First-principles data

## BiScO3 [Pcca]
DFT (r2SCAN) results
electrons per atom (filled shells, O 2p): 5.0
band centre from the valence band top (filled shells, O 2p): -2.33 eV

## EuAsO2Br [P21/m]
DFT (r2SCAN) results
electrons per atom (filled shells, As 4p): 1.7
band centre from the valence band top (filled shells, As 4p): -6.89 eV
electrons per atom (filled shells, O 2p): 4.6
band centre from the valence band top (filled shells, O 2p): -6.22 eV
electrons per atom (filled shells, Br 4p): 5.4
band centre from the valence band top (filled shells, Br 4p): -4.74 eV

## intermetallic Ag₂GaAl₂ [P-3m1, no. 164]
DFT (r2SCAN) results
electrons per atom (filled shells, Al 3p): 2.2
band centre from the Fermi level (filled shells, Al 3p): -4.59 eV

## intermetallic BaAuSn₂ [Cmcm, no. 63]
DFT (r2SCAN) results
electrons per atom (filled shells, Ba 5p): 6.0
band centre from the Fermi level (filled shells, Ba 5p): -14.41 eV
electrons per atom (filled shells, Au 5d): 9.6
band centre from the Fermi level (filled shells, Au 5d): -5.33 eV
electrons per atom (filled shells, Sn 5s): 1.7
band centre from the Fermi level (filled shells, Sn 5s): -7.36 eV

## intermetallic SrCu₂ZnGa [Imm2, no. 44]
DFT (r2SCAN) results
electrons per atom (filled shells, Cu 3d): 9.8
band centre from the Fermi level (filled shells, Cu 3d): -2.95 eV
electrons per atom (filled shells, Zn 3d): 10
band centre from the Fermi level (filled shells, Zn 3d): -7.39 eV
electrons per atom (filled shells, Ga 4s): 1.6
band centre from the Fermi level (filled shells, Ga 4s): -6.16 eV

## Sr₂Ru₂Ge₂N [C2/m, no. 12]
DFT (r2SCAN) results
electrons per atom (filled shells, Ru 4d): 7.2
band centre from the Fermi level (filled shells, Ru 4d): -2.93 eV
electrons per atom (filled shells, Ge 4s): 1.6
band centre from the Fermi level (filled shells, Ge 4s): -8.86 eV
electrons per atom (filled shells, Ge 4p): 3.2
band centre from the Fermi level (filled shells, Ge 4p): -2.89 eV

## ScBr4 [C2/m]
r2SCAN+rVV10 results
electrons per atom (filled shells, Sc 3d): 1.5
electrons per atom (filled shells, Br 4p): 5.3
band centre from the valence band top (filled shells, Br 4p): -1.92 eV

## intermetallic Y₃Pt₂ [P-3m1, no. 164]
DFT (r2SCAN) results
electrons per atom (filled shells, Y 4d): 2.0
band centre from the Fermi level (filled shells, Y 4d): -2.47 eV
electrons per atom (filled shells, Pt 5d): 9.0
band centre from the Fermi level (filled shells, Pt 5d): -3.74 eV

## Sr8PdIn2 [C2/m]
DFT (r2SCAN) results
electrons per atom (filled shells, Pd 4d): 9.7
band centre from the Fermi level (filled shells, Pd 4d): -2.56 eV
electrons per atom (filled shells, In 5s): 1.7
band centre from the Fermi level (filled shells, In 5s): -5.05 eV
electrons per atom (filled shells, In 5p): 3.7
band centre from the Fermi level (filled shells, In 5p): -0.92 eV

## RaSb₂Cl₁₂ [P1, no. 1]
r2SCAN+rVV10 results
electrons per atom (filled shells, Sb 5s): 1.3
band centre from the valence band top (filled shells, Sb 5s): -10.11 eV
electrons per atom (filled shells, Sb 5p): 2.2
electrons per atom (filled shells, Cl 3p): 5.4
band centre from the valence band top (filled shells, Cl 3p): -1.47 eV

## Ir2AuBe3 [P4/mmm]
DFT (r2SCAN) results
electrons per atom (filled shells, Ir 5d): 8.0
band centre from the Fermi level (filled shells, Ir 5d): -3.15 eV
electrons per atom (filled shells, Au 5d): 9.5
band centre from the Fermi level (filled shells, Au 5d): -5.31 eV

## intermetallic BaMg₄Al [Pmma, no. 51]
DFT (r2SCAN) results
electrons per atom (filled shells, Ba 5p): 6.0
band centre from the Fermi level (filled shells, Ba 5p): -14.00 eV
electrons per atom (filled shells, Al 3p): 3.9
band centre from the Fermi level (filled shells, Al 3p): -2.09 eV

## C18H14OS2 [P-1]
r2SCAN+rVV10 results
electrons per atom (filled shells, C 2p): 2.8
band centre from the valence band top (filled shells, C 2p): -5.10 eV
electrons per atom (filled shells, H 1s): 0.7
band centre from the valence band top (filled shells, H 1s): -5.87 eV
electrons per atom (filled shells, O 2p): 4.2
band centre from the valence band top (filled shells, O 2p): -6.05 eV

## intermetallic ZnGa₈Al₅ [I-4, no. 82]
DFT (r2SCAN) results
electrons per atom (filled shells, Al 3p): 1.9
band centre from the Fermi level (filled shells, Al 3p): -4.58 eV

## gadolinium cadmium aluminum sulfide (Gd₃CdAlS₇) [P6₃, no. 173]
DFT (r2SCAN) results
electrons per atom (filled shells, Gd 5d): 1.7
electrons per atom (filled shells, Gd 4f): 7.1
band centre from the valence band top (filled shells, Gd 4f): -4.46 eV
electrons per atom (filled shells, Cd 4d): 10
band centre from the valence band top (filled shells, Cd 4d): -7.94 eV
electrons per atom (filled shells, Al 3p): 1.6

## Y2Ir3CuAl4 [P-4m2]
DFT (r2SCAN) results
electrons per atom (filled shells, Y 4d): 1.9
band centre from the Fermi level (filled shells, Y 4d): -2.86 eV
electrons per atom (filled shells, Ir 5d): 8.3
band centre from the Fermi level (filled shells, Ir 5d): -2.95 eV
electrons per atom (filled shells, Cu 3d): 9.7
band centre from the Fermi level (filled shells, Cu 3d): -3.61 eV